First-principles data

otherwise H-covered Si(110), reaction SiH2Cl2(g) → SiH2Cl* + Cl* (dissociative adsorption) at two top atoms that face each other across a trough (bare Si and bare Si), 1.25 nm² cell by HSE06-D3(BJ)//r²SCAN+rVV10 (remark: not checked against measurements) → adsorption energy before reaction (negative if bound) -0.44 eV, E_rxn (product vs. separated reactants) -2.54 eV
otherwise Cl-covered Ge(001)-2×1, reaction SnH4(g) → SnH3* + H* (dissociative adsorption) at the two atoms of one dimer (bare Ge and bare Ge), 2.56 nm² cell by RPBE//r²SCAN+rVV10 (remark: not checked against measurements) → adsorption energy before reaction (negative if bound) -0.29 eV, E_rxn (product vs. separated reactants) -1.17 eV
α-cristobalite SiO2 (101) with a trimethylsiloxy grafting density of 2.4 nm⁻² and a surface OH density of 2.4 nm⁻², C atom (in a molecule with no bond to the surface; bonded to H and 2 C; one of 5 alike) of intact adsorbed aniline, areal coverage of 0.61 per square nanometer by r²SCAN ΔSCF on r²SCAN+rVV10 geometries (remark: not checked against measurements; one of several forms of this termination) → C 1s XPS binding-energy shift w.r.t. C bonded to H and 2 C in gas-phase benzenamine, averaged over 5 such atoms -0.81 eV, initial-state part of the C 1s shift (relative to C bonded to H and 2 C in gaseous aniline, a mean over 5 such atoms) 0.03 eV, final-state (screening) part of the C 1s shift (relative to C bonded to H and 2 C in gaseous aniline, a mean over 5 such atoms) -0.84 eV
cubic iridium [No. 225], (111) cleavage through a layer of substitutional Zn on Ir sites, Zn coverage 3.91 atoms nm⁻² or 1 per 4 primitive 1×1 cells, no net cell charge, cleavage through a 2.22 Å interlayer gap by DFT-r2SCAN → rigid decohesion energy at an opening of 0.25 Å 0.521 J/m^2, rigid decohesion energy at an opening of 0.45 Å 1.288 J/m^2, rigid decohesion energy at an opening of 0.65 Å 2.071 J/m^2, rigid decohesion energy at an opening of 0.9 Å 2.910 J/m^2, rigid decohesion energy at an opening of 1.4 Å 4.011 J/m^2, rigid decohesion energy at an opening of 2.2 Å 4.721 J/m^2
cubic purple gold [No. 225], gold-site germanium (Ge_Au) by optB86b-vdW on r²SCAN geometries (remark: not checked against measurements) → defect formation energy of dissolved Ge, chemical potentials fixed by bulk Ge and bulk Au 1.45 eV
reactant complex of the gas-phase abstraction Cu(Me-amd) + OH → Cu(CH3NC(CH2)NCH3) + H2O, doublet; Me-amd: N,N'-dimethylacetamidinate by r²SCAN-D4//ωB97X-D3(BJ) (remark: not checked against measurements) → H_rel (298 K, separated reactants as zero) -324.6 kJ/mol
reconstructed OH-terminated amorphous InGaZnO4 surface with 3.4 HCl/nm² added, recoil ejection of ZnCl from the surface, ZnCl launched outward along the surface normal with 5.227 eV, all its atoms at one velocity, 2 Zn-O surface bonds, Zn 1.08 Å below the highest atom, 1.16 nm² cell at 0 K, single run, the outgoing fragment being the kicked atoms with any ligands still hanging on, minus any that broke away by r²SCAN molecular dynamics (remark: may be off, as the trajectory didn't conserve energy well; a learned potential made the glass) → drag-back force on the escaping fragment at 227.8 fs 0.31 eV/Å
W_Si in the vicinity of the SiO2/Si3N4 heterointerface, site in the amorphous SiO2 film, 1.2 Å off interface 2, bonds to 1 nitrogen and 3 oxygen by HISS (remark: one site in one model; the same calculation in HSE06 missed its lab check) → effective U for charge state +1 2.28 eV
otherwise clean GaN(10-10), reaction B(C2H5)3(g) + NH2* → NH(B(C2H5)2)* + C2H6(g) (exchange with a surface group; the two bonds swap partners) at a surface Ga atom, a neighbouring N bears H, 1.32 nm² cell by r²SCAN+rVV10 (remark: not checked against measurements) → reaction barrier starting from an intermediate, E_act 1.18 eV, transition state energy with respect to the isolated reactants -0.88 eV, ΔE‡_rev (adsorbed products) 1.21 eV
baddeleyite-type hafnium dioxide, oxygen-site nitrogen next to hafnium-site tantalum (N_O–Ta_Hf), O site with Hf coordination number 3 and average bond distance 2.08 Å, supercell moment 1 μB for charge +3, 0 μB for charge +2, metastable atomic arrangement for charge +2 by HISS (remark: one charge is never the lowest (negative U); the pair isn't bound at some charges) → total mass-weighted distortion ΔQ (+3/+2) 2.95 amu^½ Å, maximum atomic displacement between charge states +3 and +2 0.15 Å
an O vacancy near the interface of orthorhombic HfO2(100) on amorphous SiO2, 0.3 Å into the orthorhombic HfO2 from interface 1 by DFT-HSE06 (remark: one site in one model; a metastable level; includes a wider rearrangement of the stack; this method missed its lab check) → Et − EV (+2/+1, o-HfO2) 4.78 eV, Et − EV (+1/0, o-HfO2) 2.86 eV
zinc-blende BN, Cu atom occupying a B lattice site, net spin 2 μB at charge 0 and 1 μB at charge -1, in a metastable form at charge 0 by DFT-r2SCAN (remark: the carrier changes its orbital on the way; such barriers missed their lab check, and real ones can be far lower) → ΔEb for h⁺ capture (Marcus), initial charge state -1 1.07 eV
hexagonal ruthenium metal [No. 194], (0001) cleavage through a layer of substitutional V on Ru sites, V coverage 3.95 atoms nm⁻² or 1 per 4 primitive 1×1 cells, no net cell charge, cleavage through a 2.13 Å interlayer gap by DFT-r2SCAN (remark: not checked against measurements; r2SCAN probably overstates the clean faces' magnetism) → relaxed cleavage energy (sum over both faces) 5.78 J/m^2
one oxygen atom introduced into the amorphous W64B20N16 structure, single-cell value, strongest binding site, W neighbor distances 2.01/2.04/2.08/2.11 Å, w/o ZPE by RPBE on rescaled r²SCAN geometries (remark: not checked against measurements; a learned potential made the glass) → solution energy per atom at the most stable site relative to triplet O2 gas -1.84 eV
rhombohedral Bi2Se3 [R-3m], Ir on Bi's site by DFT-HSE06 → distance between Ir and its nearest neighbor Se in the 0 charge state 2.51 Å, Ir off-site displacement, q = 0 0.33 Å
lanthanum-doped R3m InGaZnO4 with a dopant concentration of 1.4×10²¹ cm⁻³ (11.1% of the zinc sites), Ga/Zn layer-ordered crystal, periodic neutral dopants, pristine r2SCAN cell, no SOC by HSE06 on r²SCAN geometries (remark: this method missed its lab check) → calculated change in Eg with doping (host-like valence edge to host-like conduction edge) 0.062 eV
a C dangling bond (backed by three Si) near the interface of SiO2 on the polar faces of 4H-SiC (model 3), 0.8 Å into the 4H-SiC from interface 2, the C face, (000-1), of 4H-SiC against SiO2, total charge 0, reaction: C-H → bare C + H on a nearby anion by HSE06 + transition-state theory with a kT/h prefactor (remark: one path at one site in one model; this method missed its lab check) → log10(k_forward [s⁻¹]), ZPE included, at 125 °C -24.9, log10(k_forward [s⁻¹]), ZPE included, at 400 °C -9.2
ScCl3* → ScCl2* + Cl* on Al/Sc-terminated Al3Sc(111) with 5.2 preadsorbed C2H5 per nm², lateral cell area: 1.16 nm² by r²SCAN+rVV10//rev-vdW-DF2 (remark: the same calculation in rev-vdW-DF2 missed its lab check on clean surfaces' barriers; the saddle has no imaginary mode on a rigid slab; the layer rearranges into a higher form than its reference, and a lower one may exist; getting through the layer probably has a higher barrier; it binds differently on the clean surface) → change in transition-state energy from the clean surface, with both energies relative to the gas 1.59 eV
hydroxylated hexagonal La2O3(0001) at a coverage of 10.0 OH per nm², reaction O-AlCl2* + H2O → O-AlCl(OH)* + HCl (co-reactant's ligand exchange; following O-H* + AlCl3 → O-AlCl2* + HCl; the grafted Al is bonded to one O and one OH of the surface), lateral cell area of 1.20 nm² by rev-vdW-DF2//r²SCAN+rVV10 (remark: r2SCAN+rVV10 missed its lab check on barriers; other bonds change too; the barrier may be largely the molecule's release from another site; the products lie above the transition state; the saddle covers only part of the step; the saddle may be that of another motion) → activation barrier from the adsorbed state 0.84 eV, transition state energy with respect to the isolated reactants 0.08 eV, ΔE‡_overall, largest rise from any state to a subsequent one, desorption step included 1.72 eV
Be-doped wurtzite ZnO with Be on 25% of cation sites, uniform switching path through layered-hexagonal, (0001) film, ε_biax = -2%, one quasirandom Zn36Be12O48 cell by HSE06 on r²SCAN+rVV10 geometries (remark: not checked against measurements) → energy barrier for polarization reversal 264.1 meV per formula unit
wurtzite AlN [P63mc], Ir on Al's site, charge -1, 3 unpaired electrons by DFT-PBEsol → shortest Ir–N interatomic distance 2.07 Å, spring constant for stretching between iridium and the closest nitrogen atom 7.8 eV/Å², iridium–nitrogen separation for the 2nd through 4th closest neighboring nitrogen atoms 2.13 Å, radial force constant kr between Ir and each of the 2nd to 4th closest neighbouring N atoms 6.4 eV/Å²
reaction of H2O2 with Ti(OH)2F–OTi(OH)3 (model compound for TiO2) in water that cleaves the Ti–O linkage but not the reagent's O–O bond, 3 additional explicit waters, etchant concentration 1 mol/L, via initial coordination of the entering group to the metal by LC-ωPBE-D3(BJ)/SMD//B3LYP-D4 (remark: this method missed its lab check; includes the metal's uptake of water; the metal may hold too few waters; forms with a further bridge, which can be much lower, were left out) → G(INT3) − G(separated reactants) at 25 °C with the bond intact and a new non-water group bound to the metal -35.2 kJ/mol, Gibbs free energy of the fourth transition state (Ti-O bond cleavage) relative to the separated reactants at 25 °C -2.6 kJ/mol, G(product complex) − G(separated reactants) at 25 °C -11.4 kJ/mol
gaseous ZrClBr2, name: dibromochlorozirconium by binary-encounter-Bethe (BEB) theory on G0W0 levels//ωB97X-D3(BJ) (remark: not checked against measurements) → total electron impact ionisation cross-section at 70 eV 16.4 Å², total electron impact ionisation cross-section at 100 eV 15.5 Å², total electron impact ionisation cross-section at 200 eV 11.7 Å², total electron impact ionisation cross-section at 500 eV 6.60 Å², total electron impact ionisation cross-section at 1000 eV 3.93 Å²
gaseous MgC10H27NSi2, the monomer of Mg2(hmds)2(C4H9)2 (C4H9 has SMILES [CH2-]CCC), from the crystal with space group C2/c, 2 formula units per primitive cell by rev-vdW-DF2 → molecular dipole moment 0.65 D